Simulation summary

| crystal | method | result |
|---|---|---|
| oxygen on Os(0001) at +10% strain | the mean of r2SCAN and BEEF-vdW | E_ads(O) at 1/4 ML -3.27 eV; ν_⊥(O) at 1/4 ML 358 cm-1; energy change ΔE for reversing the order of the top two layers beneath an oxygen adlayer 0.00 eV per atom |
| oxygen on Cr(110) at +3% strain | PET-MAD (a learned potential) | E_ads(O) at 1/4 ML -5.63 eV; E_ads(O) from 1/4 to 1/2 ML -4.88 eV; ΔE_ads(O, 1/2 → 1 ML) -4.16 eV; ν_⊥(O) at 1/4 ML 507 cm-1 |
| oxygen adlayer on a Sc(0001) slab strained by -4.5% | the mean of r2SCAN and BEEF-vdW | E_ads(O) at 1/4 ML -6.22 eV; ΔWF at 1/4 ML coverage 0.03 eV; ν_⊥(O) at 1/4 ML 353 cm-1; energy change ΔE for reversing the order of the top two layers beneath an oxygen adlayer 0.00 eV per atom |
| -4%-strained Ni(1 ML)/Pt(111) surface with adsorbed oxygen | the mean of r2SCAN and BEEF-vdW | E_ads(O) at 1/4 ML -2.75 eV; E_ads(O) from 1/4 to 1/2 ML -2.11 eV; ΔE_ads(O, 1/2 → 1 ML) -0.933 eV; ν_⊥(O) at 1/4 ML 443 cm-1; energy change ΔE for reversing the order of the top two layers beneath an oxygen adlayer 0.58 eV per atom |
| chemisorbed oxygen on Ir/Pt(111) capped with one monolayer of Pt (+1% strain) | PET-MAD (a learned potential) | E_ads(O) at 1/4 ML -2.15 eV; E_ads(O) from 1/4 to 1/2 ML -1.56 eV; ΔE_ads(O, 1/2 → 1 ML) -0.559 eV; ν_⊥(O) at 1/4 ML 446 cm-1 |
| oxygen adlayer on a Ti(0001) slab strained by +2% | PET-MAD (a learned potential) | E_ads(O) at 1/4 ML -7.30 eV; E_ads(O) from 1/4 to 1/2 ML -7.17 eV; ΔE_ads(O, 1/2 → 1 ML) -6.36 eV; ν_⊥(O) at 1/4 ML 490 cm-1 |
| oxygen on the (110) face of vanadium with a layer of technetium just beneath the top atomic layer | HSE06 (our DFT code) | E_ads(O) at 1/4 ML -5.62 eV; E_ads(O) from 1/4 to 1/2 ML -4.63 eV; ΔWF at 1/4 ML coverage -0.19 eV |
| -3%-strained Pd(1 ML)/Ir(111) surface with adsorbed oxygen | PET-MAD (a learned potential) | E_ads(O) at 1/4 ML -1.90 eV; E_ads(O) from 1/4 to 1/2 ML -0.958 eV; ΔE_ads(O, 1/2 → 1 ML) 0.529 eV; ν_⊥(O) at 1/4 ML 495 cm-1 |
| O/Y(0001) | r2SCAN (our DFT code, four layers) | E_ads(O) at 1/4 ML -6.63 eV; ΔWF at 1/4 ML coverage 0.14 eV; ν_⊥(O) at 1/4 ML 210 cm-1 |
| oxygen on a monolayer of Al on Au on Al(111) at +10.5% strain | PET-MAD (a learned potential) | E_ads(O) at 1/4 ML -5.31 eV; E_ads(O) from 1/4 to 1/2 ML -5.92 eV; ΔE_ads(O, 1/2 → 1 ML) -6.61 eV; ν_⊥(O) at 1/4 ML 388 cm-1 |
| oxygen adlayer on an Al(111) slab strained by +10.5% | PET-MAD (a learned potential) | E_ads(O) at 1/4 ML -5.30 eV; E_ads(O) from 1/4 to 1/2 ML -5.74 eV; ΔE_ads(O, 1/2 → 1 ML) -6.41 eV; ν_⊥(O) at 1/4 ML 344 cm-1 |
| +6%-strained Re(1 ML)/Os(0001) surface with adsorbed oxygen | PET-MAD (a learned potential) | E_ads(O) at 1/4 ML -4.95 eV; E_ads(O) from 1/4 to 1/2 ML -4.85 eV; ΔE_ads(O, 1/2 → 1 ML) -4.08 eV; ν_⊥(O) at 1/4 ML 499 cm-1 |
| oxygen adlayer on a Nb(110) slab strained by +1.5% | r2SCAN (our DFT code, free layers: 2, layers: 4) | E_ads(O) at 1/4 ML -5.12 eV; E_ads(O) from 1/4 to 1/2 ML -4.81 eV; ΔE_ads(O, 1/2 → 1 ML) -4.11 eV; ν_⊥(O) at 1/4 ML 473 cm-1 |
| +1%-strained V(1 ML)/W(110) surface with adsorbed oxygen | r2SCAN (our DFT code, free layers: 2, layers: 4) | E_ads(O) at 1/4 ML -5.69 eV; ΔWF at 1/4 ML coverage -0.11 eV |
| oxygen on a monolayer of Al on Re(0001) at +2% strain | BEEF-vdW (VASP) | E_ads(O) at 1/4 ML -4.46 eV; E_ads(O) from 1/4 to 1/2 ML -4.21 eV; ΔE_ads(O, 1/2 → 1 ML) -4.83 eV; ΔWF at 1/4 ML coverage 0.55 eV |
| O/Mo(110) | the mean of r2SCAN and BEEF-vdW | E_ads(O) at 1/4 ML -4.27 eV; E_ads(O) from 1/4 to 1/2 ML -3.96 eV; ΔE_ads(O, 1/2 → 1 ML) -3.42 eV; ΔWF at 1/4 ML coverage 0.047 eV; ν_⊥(O) at 1/4 ML 478 cm-1; energy change ΔE for reversing the order of the top two layers beneath an oxygen adlayer 0.00 eV per atom |
| O adsorbed on monolayer Al on Ru/Os(0001) | PET-MAD (a learned potential) | E_ads(O) at 1/4 ML -5.20 eV; E_ads(O) from 1/4 to 1/2 ML -5.25 eV; ΔE_ads(O, 1/2 → 1 ML) -5.95 eV; ν_⊥(O) at 1/4 ML 411 cm-1 |
| O adsorbed on monolayer Tc on Pt/Ru(0001) | PET-MAD (a learned potential) | E_ads(O) at 1/4 ML -4.68 eV; E_ads(O) from 1/4 to 1/2 ML -4.28 eV; ΔE_ads(O, 1/2 → 1 ML) -3.91 eV; ν_⊥(O) at 1/4 ML 505 cm-1 |
| +8.3%-strained Os(1 ML)/Pt(111) surface with adsorbed oxygen | PET-MAD (a learned potential) | E_ads(O) at 1/4 ML -5.62 eV; E_ads(O) from 1/4 to 1/2 ML -4.05 eV; ΔE_ads(O, 1/2 → 1 ML) -2.32 eV; ν_⊥(O) at 1/4 ML 381 cm-1 |
| +3%-strained Al(1 ML)/Ag(111) surface with adsorbed oxygen | the mean of r2SCAN and BEEF-vdW | E_ads(O) at 1/4 ML -4.47 eV; E_ads(O) from 1/4 to 1/2 ML -4.52 eV; ΔE_ads(O, 1/2 → 1 ML) -5.52 eV; ΔWF at 1/4 ML coverage -0.19 eV; ν_⊥(O) at 1/4 ML 318 cm-1; energy change ΔE for reversing the order of the top two layers beneath an oxygen adlayer 2.0 eV per atom |
| +8%-strained Ru(1 ML)/Ir(111) surface with adsorbed oxygen | the mean of r2SCAN and BEEF-vdW | E_ads(O) at 1/4 ML -3.40 eV; E_ads(O) from 1/4 to 1/2 ML -2.62 eV; ΔWF at 1/4 ML coverage 0.26 eV; ν_⊥(O) at 1/4 ML 396 cm-1; energy change ΔE for reversing the order of the top two layers beneath an oxygen adlayer 0.17 eV per atom |
| +3%-strained V(1 ML)/Cu(111) surface with adsorbed oxygen | PET-MAD (a learned potential) | E_ads(O) at 1/4 ML -6.40 eV; E_ads(O) from 1/4 to 1/2 ML -5.73 eV; ΔE_ads(O, 1/2 → 1 ML) -4.52 eV; ν_⊥(O) at 1/4 ML 531 cm-1 |
| oxygen adlayer on a Pd(111) slab strained by -2% | BEEF-vdW (VASP, free layers: 2, k points: 12, layers: 4) | E_ads(O) at 1/4 ML -1.10 eV; ΔWF at 1/4 ML coverage 0.60 eV |
| oxygen adlayer on a Be(0001) slab strained by +10% | PET-MAD (a learned potential) | E_ads(O) at 1/4 ML -5.61 eV; E_ads(O) from 1/4 to 1/2 ML -6.17 eV; ΔE_ads(O, 1/2 → 1 ML) -6.47 eV; ν_⊥(O) at 1/4 ML 339 cm-1 |
| monolayer Cu/Os(0001) surface with adsorbed oxygen | PET-MAD (a learned potential) | E_ads(O) at 1/4 ML -3.00 eV; E_ads(O) from 1/4 to 1/2 ML -2.08 eV; ΔE_ads(O, 1/2 → 1 ML) -0.721 eV; ν_⊥(O) at 1/4 ML 404 cm-1 |
| oxygen on Re(0001) at +1% strain | BEEF-vdW (Quantum ESPRESSO) | E_ads(O) at 1/4 ML -3.64 eV; E_ads(O) from 1/4 to 1/2 ML -3.58 eV; ΔWF at 1/4 ML coverage 0.19 eV; ν_⊥(O) at 1/4 ML 509 cm-1 |
| oxygen adlayer on an Ag(111) slab strained by +5% | r2SCAN (our DFT code, free layers: 2, k points: 12, layers: 4) | E_ads(O) at 1/4 ML -0.764 eV; ΔWF at 1/4 ML coverage 1 eV |
| oxygen on Ir(111) at +2.8% strain | BEEF-vdW (VASP, free layers: 2, layers: 4) | E_ads(O) at 1/4 ML -1.76 eV; ΔWF at 1/4 ML coverage 0.06 eV; ν_⊥(O) at 1/4 ML 416 cm-1 |
| oxygen on a monolayer of Ru on Ru on Os(0001) at +1% strain | r2SCAN (our DFT code, four layers) | E_ads(O) at 1/4 ML -3.13 eV; E_ads(O) from 1/4 to 1/2 ML -2.46 eV; ΔWF at 1/4 ML coverage 0.14 eV; ν_⊥(O) at 1/4 ML 468 cm-1 |
| O adlayer on a monolayer Re film atop Pd on Cu(111) under an imposed strain of +4.2% | PET-MAD (a learned potential) | E_ads(O) at 1/4 ML -4.25 eV; E_ads(O) from 1/4 to 1/2 ML -4.06 eV; ΔE_ads(O, 1/2 → 1 ML) -3.74 eV; ν_⊥(O) at 1/4 ML 569 cm-1 |
| O/Pt(111) | r2SCAN (VASP, four layers) | E_ads(O) at 1/4 ML -1.18 eV; E_ads(O) from 1/4 to 1/2 ML -0.628 eV; ΔE_ads(O, 1/2 → 1 ML) 0.569 eV; ΔWF at 1/4 ML coverage 0.09 eV |
| oxygen on a monolayer of Fe on W(110) | BEEF-vdW (VASP) | E_ads(O) at 1/4 ML -3.32 eV; ν_⊥(O) at 1/4 ML 421 cm-1 |